DFT results

According to MACE-MPA-0 (machine-learned potential), monoclinic O4TiV (Cm) (+3% uniaxial strain along [010], other dimensions held) has an energy relative to the unstrained structure of 7.529 meV atom⁻¹ and a uniaxial stress σ (positive in tension) of 6.399 GPa.
At the r²SCANh level, tetragonal MgO3Ti (P4mm) (on the lattice of MgHfO3) shows a computed E_g (direct) of 4.517 eV. Measurements on unstrained MgO3Ti (R-3) find a band gap of 3.7 eV (298 K).
According to MACE-MPA-0 (machine-learned potential), Pt2CuAl2 (P3m1) has a minimum optical phonon frequency ω_min at the Γ point (imaginary modes negative) of 94.29 cm⁻¹.
At the r²SCAN+rVV10 level, trigonal ordered Hf0.5Zr0.5Se1.5Te0.5 (P3m1) (+1% biaxial strain in the (0001) plane, other dimensions held) shows a density of electronic states g(E) within roughly 0.2 eV on either side of the Fermi level of 0.113 states/eV per atom.
At the optB88-vdW level, a sheet of GeSe (on the lattice of GeS) (remark: doubtful: it relaxed to a cell whose proportions differ from the given one's by over 8%; without LO-TO splitting) shows a maximum zone-center phonon frequency (no LO-TO splitting) of 215 cm⁻¹.
At the PBE+D3(BJ) level, hexagonal AlB3Sb4 (P-6m2) shows a cell volume per atom of 21.1 Å³/atom.
At the rev-vdW-DF2 level, NiSe (P4/nmm) shows a density of electronic states g(E) within roughly 0.2 eV on either side of the Fermi level of 1.155 states/eV per atom and a Fermi velocity averaged over the Fermi surface of 2.953 10⁵ m/s.
According to GGA-PBE, monoclinic GeN4Si2 (Pm) (+1.5% uniaxial strain along [010], other dimensions held) has a nearest-neighbor distance averaged over all atoms of 1.763 Å, a d_min(Ge–first shell) of 1.832 Å and a maximum first-shell bond length around germanium of 1.870 Å.